Simulation summary

## the gas-phase reaction MnEt(CO)5 → MnEt(CO)4 + CO
a collision-limit estimate on r2SCAN-D4//PBE0-D3(BJ) results
remark: not checked against measurements
log10 of an upper bound on the high-pressure rate constant in s⁻¹ (200 °C): 5.4
log10 of an upper bound on the high-pressure rate constant in s⁻¹ (300 °C): 7.5
log10 of an upper bound on the high-pressure rate constant in s⁻¹ (400 °C): 9.0

## hydroxyl-terminated α-Al2O3(0001) at a bridging OH coverage of 15.3 nm⁻², C atom (in C2H7OSi; bonded to 3 H and Si; one of 2 alike) of the adsorbed product of the step O-SiMe2(NMe2)* + H2O → O-SiMe2(OH)* + HNMe2 (earlier: SiMe2(NMe2)2 binds at O-H and loses NMe2 as HNMe2), at a coverage of 0.73/nm²
r2SCAN on r2SCAN+rVV10 geometries results
remark: the product may have lower forms
Bader charge of C (ground state): -0.73 e
Bader charge of C (with the core hole, counting its charge): -1.39 e
adsorbate's gain of Bader electrons with the core hole (which overstates the charge transfer): 0.11
range of the initial-state C 1s shifts over the like atoms (highest less lowest): 0.06 eV

## a-InGaZnO4 obtained at a quenching rate of 3 K ps⁻¹, O atom (bonded to 1 In, 1 Ga and 1 Zn at 1.83 to 2.06 Å), sample 3, generated by quenching, no defect introduced
HSE06 on r2SCAN geometries results
remark: such values missed their lab check; a learned potential made the glass
quadrupole coupling C_Q of ¹⁷O: 5.04 MHz

## OH-terminated m-HfO2(-111) (terminal OH: 2.3 nm⁻², bridging OH: 2.3 nm⁻²), F atom (bonded to H, and to Hf of the surface; donating an H bond to O) of intact adsorbed HF, at a coverage of 0.76/nm²
PBEsol ΔSCF on r2SCAN+rVV10 geometries results
remark: its lab check passed, but had no case like this; at best metastable, as a reacted form is lower
core-level F 1s binding energy (from the vacuum level of the adsorbate-free surface, calibrated to one measured line): 691.60 eV